DFT results

At the DFT (LDA) level, polar orthorhombic (Pca21) ZrO2 with Sc on 6.25% of the cation sites and compensating vacancies on 1.56% of the O sites (stress-free, one quasi-random Zr30Sc2O63 cell, single domain, axis 1 the long one and 3 along the polarization as counted from fluorite) (remark: not checked against measurements) shows an elastic constant C44 of 79 GPa, an elastic constant C55 of 85 GPa and an elastic constant C66 of 118 GPa.
According to DFT-PBEsol, Ti-substituted Pca2₁ Hf₀.₅Zr₀.₅O₂, 25% of cation sites (σ = 0, Hf₁₂Zr₁₂Ti₈O₆₄ SQS (one configuration), monodomain, direction 1 = longest axis, direction 3 = +P defined from the fluorite structure) (remark: not checked against measurements) has an elastic constant C44 of 75 GPa, an elastic constant C55 of 60 GPa and an elastic constant C66 of 108 GPa.
According to DFT (r2SCAN), the polar Pca2₁ phase of HfO₂ with 9.38 cat.% Sc and 9.38 cat.% P (σ = 0, Hf₂₆Sc₃P₃O₆₄ SQS (one configuration), monodomain, direction 1 = longest axis, direction 3 = +P defined from the fluorite structure) (remark: not checked against measurements) has an elastic constant C44 of 79 GPa, an elastic constant C55 of 54 GPa and an elastic constant C66 of 79 GPa.
At the DFT-PBEsol level, Sn-doped, O-deficient polar orthorhombic Pca2_1 Hf₀.₅Zr₀.₅O₂ with Sn on 6.25% of cation sites and uncompensated vacancies on 3.12% of O sites (σ = 0, Hf₁₅Zr₁₅Sn₂O₆₂ SQS (one configuration), monodomain, direction 1 = longest axis, direction 3 = +P defined from the fluorite structure) (remark: not checked against measurements) shows an elastic constant C44 of 78 GPa, an elastic constant C55 of 80 GPa and an elastic constant C66 of 104 GPa.
At the DFT-PBEsol level, polar orthorhombic (Pca21) ZrO2 with Al on 12.5% of the cation sites, Si on 6.25% of the cation sites and compensating vacancies on 3.12% of the O sites (stress-free, one quasi-random Zr26Al4Si2O62 cell, single domain, axis 1 the long one and 3 along the polarization as counted from fluorite) (remark: not checked against measurements; the polar phase is strongly distorted) shows an elastic constant C44 of 60 GPa, an elastic constant C55 of 26 GPa and an elastic constant C66 of 68 GPa.
At the DFT-PBEsol level, Ga,Sc-codoped polar orthorhombic (Pca2_1) ZrO₂ with Ga on 3.12% and Sc on 3.12% of the cation sites and compensating vacancies on 1.56% of the O sites (σ = 0, Zr₃₀GaScO₆₃ SQS (one configuration), monodomain, direction 1 = longest axis, direction 3 = +P defined from the fluorite structure) (remark: not checked against measurements) shows an elastic constant C44 of 71 GPa, an elastic constant C55 of 70 GPa and an elastic constant C66 of 106 GPa.
At the DFT (LDA) level, Ga-doped polar orthorhombic Hf₀.₅Zr₀.₅O₂ (Pca2₁) with Ga on 6.25% of cation sites and charge-compensating vacancies on 1.56% of O sites (coherently strained (001) film, -1% biaxial, disorder represented by one Hf₁₅Zr₁₅Ga₂O₆₃ quasirandom cell, single ferroelectric domain, 1-axis long, 3-axis parallel to the fluorite-referenced polarization) (remark: not checked against measurements) shows an elastic constant C44 of 75 GPa, an elastic constant C55 of 78 GPa and an elastic constant C66 of 121 GPa.
At the DFT (LDA) level, polar orthorhombic (Pca21) HfO2 with Ce on 12.5% of the cation sites ((111) film at 0% biaxial strain, one quasi-random Hf28Ce4O64 cell, single domain, axis 1 the long one and 3 along the polarization as counted from fluorite) (remark: not checked against measurements) shows an elastic constant C44 of 89 GPa, an elastic constant C55 of 88 GPa and an elastic constant C66 of 125 GPa.
At the hybrid DFT (HSE06) level, the polar Pca2₁ phase of Hf₀.₅Zr₀.₅O₂ with 3.12 cat.% In and 3.12 cat.% Ta (σ = 0, Hf₁₅Zr₁₅InTaO₆₄ SQS (one configuration), monodomain, direction 1 = longest axis, direction 3 = +P defined from the fluorite structure) (remark: not checked against measurements) shows an elastic constant C44 of 93 GPa, an elastic constant C55 of 84 GPa and an elastic constant C66 of 127 GPa.
At the DFT (LDA) level, the polar Pca2₁ phase of ZrO₂ with 3.12 cat.% Ca and 6.25 cat.% Ta (σ = 0, Zr₂₉Ta₂CaO₆₄ SQS (one configuration), monodomain, direction 1 = longest axis, direction 3 = +P defined from the fluorite structure) (remark: not checked against measurements) shows an elastic constant C44 of 86 GPa, an elastic constant C55 of 92 GPa and an elastic constant C66 of 129 GPa.
According to DFT (r2SCAN), Ga-doped polar orthorhombic HfO₂ (Pca2₁) with Ga on 18.8% of cation sites and charge-compensating vacancies on 4.69% of O sites (σ = 0, Hf₂₆Ga₆O₆₁ SQS (one configuration), monodomain, direction 1 = longest axis, direction 3 = +P defined from the fluorite structure) (remark: not checked against measurements) has an elastic constant C44 of 78 GPa, an elastic constant C55 of 53 GPa and an elastic constant C66 of 94 GPa.
At the DFT (LDA) level, polar orthorhombic (Pca21) ZrO2 with Sc on 6.25% of the cation sites, compensating vacancies on 1.56% of the O sites and uncompensated vacancies on 3.12% of the O sites (stress-free, one quasi-random Zr30Sc2O61 cell, single domain, axis 1 the long one and 3 along the polarization as counted from fluorite) (remark: not checked against measurements) shows an elastic constant C44 of 77 GPa, an elastic constant C55 of 84 GPa and an elastic constant C66 of 112 GPa.
According to DFT-PBEsol, polar orthorhombic (Pca21) ZrO2 with Lu on 18.8% of the cation sites and compensating vacancies on 4.69% of the O sites (stress-free, one quasi-random Zr26Lu6O61 cell, single domain, axis 1 the long one and 3 along the polarization as counted from fluorite) (remark: not checked against measurements; the polar phase is strongly distorted) has an elastic constant C44 of 61 GPa, an elastic constant C55 of 60 GPa and an elastic constant C66 of 70 GPa.
At the hybrid DFT (HSE06) level, the polar Pca2₁ phase of Hf₀.₅Zr₀.₅O₂ with 12.5 cat.% Sc and 12.5 cat.% Ta (σ = 0, Hf₁₂Zr₁₂Sc₄Ta₄O₆₄ SQS (one configuration), monodomain, direction 1 = longest axis, direction 3 = +P defined from the fluorite structure) (remark: not checked against measurements) shows an elastic constant C44 of 92 GPa, an elastic constant C55 of 81 GPa and an elastic constant C66 of 124 GPa.
According to DFT-PBEsol, polar orthorhombic (Pca21) HfO2 with Ce on 25% of the cation sites (stress-free, one quasi-random Hf24Ce8O64 cell, single domain, axis 1 the long one and 3 along the polarization as counted from fluorite) (remark: not checked against measurements) has an elastic constant C44 of 75 GPa, an elastic constant C55 of 69 GPa and an elastic constant C66 of 98 GPa.
According to DFT-PBEsol, Ge-doped, O-deficient polar orthorhombic Pca2_1 Hf₀.₅Zr₀.₅O₂ with Ge on 6.25% of cation sites and uncompensated vacancies on 3.12% of O sites (σ = 0, Hf₁₅Zr₁₅Ge₂O₆₂ SQS (one configuration), monodomain, direction 1 = longest axis, direction 3 = +P defined from the fluorite structure) (remark: not checked against measurements) has an elastic constant C44 of 78 GPa, an elastic constant C55 of 74 GPa and an elastic constant C66 of 103 GPa.
At the DFT-PBEsol level, orthorhombic Pca21 ZrO₂ in which La atoms clustered next to one another take 12.5% of the metal sites and 3.12% of the O atoms are removed to balance the charge (at zero stress, Zr₂₈La₄O₆₂ supercell without domain walls, tensor axes: 1 long axis, 3 along P (P = 0 in fluorite)) (remark: not checked against measurements; the polar phase is strongly distorted) shows an elastic constant C44 of 59 GPa, an elastic constant C55 of 48 GPa and an elastic constant C66 of 78 GPa.
According to DFT (r2SCAN), Ti-substituted Pca2₁ ZrO₂, 6.25% of cation sites (coherently strained (001) film, -2% biaxial, disorder represented by one Zr₃₀Ti₂O₆₄ quasirandom cell, single ferroelectric domain, 1-axis long, 3-axis parallel to the fluorite-referenced polarization) (remark: not checked against measurements) has an elastic constant C44 of 87 GPa, an elastic constant C55 of 91 GPa and an elastic constant C66 of 138 GPa.
At the hybrid DFT (HSE06) level, the polar Pca2₁ phase of ZrO₂ with 3.12 cat.% In and 3.12 cat.% Ta (σ = 0, Zr₃₀InTaO₆₄ SQS (one configuration), monodomain, direction 1 = longest axis, direction 3 = +P defined from the fluorite structure) (remark: not checked against measurements) shows an elastic constant C44 of 89 GPa, an elastic constant C55 of 80 GPa and an elastic constant C66 of 120 GPa.
According to DFT-PBEsol, Sr-doped polar orthorhombic HfO₂ (Pca2₁) with Sr on 6.25% of cation sites and charge-compensating vacancies on 3.12% of O sites (coherently strained (001) film, -2% biaxial, disorder represented by one Hf₃₀Sr₂O₆₂ quasirandom cell, single ferroelectric domain, 1-axis long, 3-axis parallel to the fluorite-referenced polarization) (remark: not checked against measurements) has an elastic constant C44 of 89 GPa, an elastic constant C55 of 86 GPa and an elastic constant C66 of 119 GPa.
At the DFT-PBEsol level, the polar Pca2₁ phase of HfO₂ with 12.5 cat.% Lu and 12.5 cat.% Nb (σ = 0, Hf₂₄Lu₄Nb₄O₆₄ SQS (one configuration), monodomain, direction 1 = longest axis, direction 3 = +P defined from the fluorite structure) (remark: not checked against measurements) shows an elastic constant C44 of 85 GPa, an elastic constant C55 of 85 GPa and an elastic constant C66 of 125 GPa.
At the DFT (LDA) level, Ba-doped polar orthorhombic ZrO₂ (Pca2₁) with Ba on 3.12% of cation sites and charge-compensating vacancies on 1.56% of O sites (coherently strained (001) film, +3% biaxial, disorder represented by one Zr₃₁BaO₆₃ quasirandom cell, single ferroelectric domain, 1-axis long, 3-axis parallel to the fluorite-referenced polarization) (remark: not checked against measurements) shows an elastic constant C44 of 76 GPa, an elastic constant C55 of 59 GPa and an elastic constant C66 of 86 GPa.
At the hybrid DFT (HSE06) level, Al-doped polar orthorhombic (Pca2_1) Hf₀.₅Zr₀.₅O₂ with Al on 6.25% of cation sites, compensating vacancies on 1.56% and uncompensated vacancies on 3.12% of the O sites (σ = 0, Hf₁₅Zr₁₅Al₂O₆₁ SQS (one configuration), monodomain, direction 1 = longest axis, direction 3 = +P defined from the fluorite structure) (remark: not checked against measurements) shows an elastic constant C44 of 75 GPa, an elastic constant C55 of 52 GPa and an elastic constant C66 of 104 GPa.
At the DFT (r2SCAN) level, Tm-doped polar orthorhombic ZrO₂ (Pca2₁) with Tm on 12.5% of cation sites and charge-compensating vacancies on 3.12% of O sites (σ = 0, Zr₂₈Tm₄O₆₂ SQS (one configuration), monodomain, direction 1 = longest axis, direction 3 = +P defined from the fluorite structure) (remark: not checked against measurements; the polar phase is strongly distorted) shows an elastic constant C44 of 48 GPa, an elastic constant C55 of 62 GPa and an elastic constant C66 of 77 GPa.